MACE-MPA-0 (machine-learned potential) gives TiNbO4 (No. 51) (ε_[010] = -0.75%, uniaxial) an energy relative to the unstrained cell of 0.145 meV/atom and a uniaxial stress, positive in tension of -0.319 GPa.